{"compound": "LaAuMn2", "space_group": "R3m", "method": "r2SCAN", "remark": "not the ground state", "frequency of the lowest Γ-point optical mode (negative values denote imaginary frequencies) [1/cm]": 69.77}
{"compound": "Au2Pt3", "space_group": "#164", "system": "+2% biaxial strain parallel to (11-20)", "method": "EAM (force field)", "frequency of the lowest Γ-point optical mode (negative values denote imaginary frequencies) [1/cm]": 34.79}
{"compound": "CoN", "space_group": "#216", "system": "pressure: 12 GPa", "method": "r2SCAN", "cell volume per atom [Å³ per atom]": 9.0}
{"compound": "TeSe2", "space_group": "#166", "system": "+0.5% uniaxial deformation along [1-100]", "method": "LDA", "strain-induced change in total energy [meV/atom]": 0.126, "σ_uniaxial (tensile > 0) [GPa]": 0.302}